First-principles data

1. monoclinic CuNbO₃(111̄) slab (space group C2/m): DFT-r2SCAN surface energy per unit area 0.72 J/m^2
2. orthorhombic Bi₂Ca₃O(021) slab (space group Cmcm): DFT-r2SCAN surface energy per unit area 0.62 J/m^2
3. orthorhombic RuSb(001) slab (space group Pnma): DFT-PBEsol surface energy per unit area 1.58 J/m^2
4. tetragonal Ga₂SnTe(112) slab (space group I4̄2d): r2SCAN+rVV10 surface energy per unit area 0.70 J/m^2